triclinic SnIn5Sb3Te in P1, #1 by r²SCAN+rVV10 => lowest Grüneisen coefficient of Brillouin-zone-centre vibrations with frequencies exceeding 50 cm⁻¹ -0.71, Grüneisen parameter γ of the highest Γ-point mode 1.38, pressure coefficient of the highest-frequency Raman mode 6.27 cm⁻¹ per GPa, dω/dP of the highest-frequency Γ-point mode 6.27 cm⁻¹ per GPa, highest Γ-point phonon frequency without LO–TO splitting 193 cm⁻¹, bulk modulus from hydrostatic compression 42 GPa
trigonal MgBi4Te7 in P-3m1, #164 by MPB, on r²SCAN with the gap of HSE06 (remark: the shortest wavelength that was tried) => lower wavelength bound of a waveguide's anomalous-dispersion regime 1138 nm
orthorhombic Na2CsP in Pmmn, #59 by HSE06 => cell volume per atom 32 Å³ per atom
orthorhombic Tl2Li2GeTe4 in Ibam, #72 by HSE06 => calculated band gap E_g 0.9 eV
cubic Mg2C in Fm-3m, #225, (111) surface plane by r2SCAN => IP 3.0 eV
orthorhombic VCs2As2 in Ibam, #72 by r²SCAN+rVV10 => crystallographic density D_x 4.40 g/cc, energy relative to the most stable decomposition products -27 meV/atom, energy of cohesion 3.20 eV atom⁻¹
cubic Ta3AlN4 in Pm-3m, #221 by r2SCAN => net magnetization 0.0 μB/atom
monoclinic MnNa2O3 in C2/m, #12, wavelength: 214 by HSE06 => HSE06 refractive index at 214 nm 1.96, double refraction at 214 nm calculated from HSE06 hybrid-functional bands 0.332